Calculated properties

[r²SCAN] amorphous In-Ga-Zn oxide (In:Ga:Zn = 2:1:2), In atom (bonded to 6 O; 2.74 Å from the defect) at interstitial H (charge +1; as a hydroxyl; nearest metals Ga at 2.5 Å, Ga at 2.5 Å, Zn at 2.6 Å, In at 2.7 Å and In at 2.7 Å) (remark: not checked against measurements; a learned potential made the glass; includes a lasting rearrangement of the glass; without the cell's charged background, about 0.2 eV higher per unit of positive charge; with the core hole its sign may differ): initial-state contribution to the In 1s binding energy shift from the average over In atoms in the defect-free film = 0.18 eV, change in the atom's initial-state In 1s binding energy on introducing the defect = 0.18 eV
[r²SCAN] amorphous oxide with a metal composition of In:Ga:Zn = 2:1:3, O atom (bonded to 2 In and 1 Zn; 3.58 Å from the defect) at an O vacancy (charge 0; the missing O was bonded to 2 In, 1 Ga and 1 Zn; nearest metals In at 1.7 Å, Zn at 1.9 Å, Ga at 2.1 Å, In at 2.7 Å and Zn at 3.7 Å) (remark: not checked against measurements; a learned potential made the glass; with the core hole its sign may differ): initial-state contribution to the O 1s binding energy shift from the average over O atoms in the defect-free film = 0.37 eV, change in the atom's initial-state O 1s binding energy on introducing the defect = 0.12 eV